Calculated properties

* ordered Ga0.25Al0.75P in No. 215, Ru_i, ordered phase of the alloy: DD-RSH-CAM (remark: a lower state may be missing; this method missed its lab check on levels) emission linewidth at 300 K for hole capture by the 0 charge state 0.29 eV
* surface reaction SiH2Cl2(ads) → SiHCl2(ads) + H(ads) on Ni/Si-terminated NiSi(111) initially covered with 6.9 Cl adatoms per nm², cell cross-section 1.16 nm^2: r²SCAN+rVV10//rev-vdW-DF2 (remark: not checked against measurements; the layer rearranges into a higher form than its reference, and a lower one may exist) energy change of the surface reaction, each species adsorbed on its own 0.02 eV
* zinc-blende ZnS in No. 216, Cr_Zn: r²SCAN with HSE06 band edges (remark: less sure for a partly filled d or f shell; a charge may not be stable; the host's gap may be too narrow; this method missed its lab check) trap level E_t − E_v (2+/+) 0.26 eV, trap depth E_c − E_t (2+/+) 3.11 eV
* zinc-blende SiGe in F-43m, B on Ge's site next to a vacancy of Si, an ordered alloy, charge 0, C3v symmetry, local vibrational mode: the 2nd highest of 3, in a phonon gap: DFT-r2SCAN (remark: its lab check passed, but had no case like this; a nearby empty level may soften the modes too much; may depend on the cell's size and k-points) harmonic vibrational frequency shift on substituting ¹⁰B for the defect's ¹¹B 5.1 cm^-1
* gaseous MoCp(CO)2, name: dicarbonyl(cyclopentadienyl)molybdenum: binary-encounter-Bethe (BEB) theory on Hartree-Fock orbitals with an ωB97M-V threshold (remark: not checked against measurements; its ionization threshold is unsure) total electron-impact ionization cross section at 8 eV 0.134 Å², total electron-impact ionization cross section at 10 eV 0.968 Å²
* C in No. 227, O_C at the ISF on the (111) plane, charge state 0, relative to its bulk site: r²SCAN (VASP) (remark: not checked against measurements) E_site at d = 0.3 Å from the fault center (hexagonal layer) -1.045 eV, E_site at d = 1.8 Å from the fault center (hexagonal layer) -0.774 eV, E_seg (cubic stacking, 2.3 Å from the fault midplane) -0.194 eV, E_seg (cubic stacking, 3.9 Å from the fault midplane) 0.047 eV, E_seg (cubic stacking, 10.1 Å from the fault midplane) 0.000 eV
* one Br atom on free-standing monolayer 1H-WSe2 with two Se vacancies, one in each face and as close as they can be, at the penetration transition state: RPBE-D3(0) on r²SCAN+rVV10 geometries (remark: bonds of the sheet break open; new bonds form within the sheet; an electronic state is unsure) net spin magnetisation 1 μB
* HfSiO4 in No. 141, (V_Hf–F_O) defect complex, charge 0, spin 1/2, about C1 symmetry, nucleus: Si with 4 O at 1.60 to 1.69 Å, 1.69 Å from the atom with the most spin: PBEsol on HSE06 geometries (remark: this charge is never the stable one) Voronoi spin population of the atom -0.006 electrons
* Mg substituting for Al at the (211) twin boundary of θ-CuAl2, solute coverage 1.36 atoms/nm²: PBEsol + Landauer transport (remark: the same calculation in r2SCAN missed its lab check on pure metals' clean boundaries; may include another fault beside the boundary; may not be converged) Δγ_GB (specific resistance change from the clean GB) 0.050 fΩ m², ASR (area-specific resistance) 0.917 fΩ m², average electron reflection coefficient 47.5 %, Landauer–Büttiker conductance per unit area 0.5180 ×10¹⁵ S/m²
* aqueous cleavage of the Si-H bond of SiH2(CH3)-H (a cluster model of hydrogen-rich SiC or SiCO) by HF, 3 additional explicit water molecules, 1 M etchant, direct pathway without adduct formation: ωB97M-V/SMD//B3LYP-D4 (remark: this method missed its lab check) ΔG of the reactant complex vs. separated reactants (25 °C) 25.5 kJ mol⁻¹, transition-state Gibbs energy with respect to the separated reactants at 25 °C (Si-F bond forming, Si-H bond breaking, 4 hydrogen transfers) 97.6 kJ mol⁻¹, free energy of the product complex with respect to the isolated reactants at 25 °C -57.6 kJ mol⁻¹
* In-Ga-Zn oxide (amorphous, 3:2:1 metal atomic ratio), O atom (bonded to 1 In, 1 Ga and 1 Zn; 3.05 Å from the defect) at an O vacancy holding two H (charge +2; as one H on metal and a hydroxyl; the missing O was bonded to 2 In, 1 Ga and 1 Zn; nearest metals Zn at 1.8 Å, Ga at 1.9 Å, In at 2.8 Å, In at 2.8 Å and In at 3.2 Å): DFT-r2SCAN (remark: not checked against measurements; a learned potential made the glass; without the cell's charged background, about 0.2 eV higher per unit of positive charge; with the core hole its sign may differ) O 1s XPS binding energy shift (initial-state approximation) referenced to the mean of all O sites in the defect-free film 0.01 eV, initial-state O 1s core-level shift (CLS) from the same atom's binding energy in the pristine structure 0.19 eV
* scission of the Si-N bond of Si(NH2)2(OH)-NHSiH3 (a Si3N4 model cluster) by OH⁻ in aqueous solution, 2 added explicit waters, c(etchant) = 1 mol/L, along the associative path: r²SCAN-D4/SMD//B3LYP-D4 (remark: this method missed its lab check; the change with temperature is unreliable; ωB97M-V's Si-N barriers are far below those from measured etch rates) log10(k_Eyring/s⁻¹) per bond at 80 °C with 1 mol/L etchant 3.6